Formula; Space group; System; Method; Energy relative to the Cm order with 56% unlike pairs [meV/atom]
MgZnO2; Cm; Cm order with 44% unlike pairs; rigid-ion Morse (force field); 0.517